First-principles data

Compound & Symmetry & System & Theory & Remark & Result \\
\hline
Ga6TeSe2S3 & - & nanosheet & MACE-MPA-0 (machine-learned potential) & doubtful: the cell and its end members may not have kept one structure & energy of mixing from Ga2TeS and Ga2SeS as such sheets -4.607 meV/atom \\
ZrSSe & P1 & Al substituting for Zr (next to 3 S and 3 Se), 1 in 12 & MACE-MPA-0 (machine-learned potential) & doubtful: it includes the strain energy of another functional's geometry & substitution energy 2.8 eV \\
Ge5SiP6 & Cm, No. 8 & - & PBE0@PBE & - & theoretical band gap 1.2 eV \\
PdNiGe2 & Pmn21 & (100) surface, 3.6 Å film & RPBE & - & work function 4.7 eV \\